At the r2SCAN meta-GGA level, PtSi$_3$As$_2$ (P1) shows an effective mass of electrons of 0.25 mₑ.